crystal  symmetry  case  functional  volume [Å³/atom]
Ra2AuInO4  P4/mmm  -0.75% biaxial strain in the (110) plane  DFT (PBEsol)  18.5
HfZrTi₂S₈  #156  -3% uniaxial strain along [11-20]  DFT-LDA  18.7